Calculated properties

* Al (Fm-3m, #225), atomic hydrogen adsorbed on the (111) surface, unreconstructed, with the B step (close-packed, with a triangular microfacet), on the vicinal (332) surface with terraces 13.1 Å wide, one H per 8.5 Å of step, with H at the step, bonded to 1 Al of the terrace and 1 Al of the step's edge: DFT-PBEsol (remark: not checked against measurements; on a coarse k-mesh; may be a saddle) energy relative to the most stable step site 0.29 eV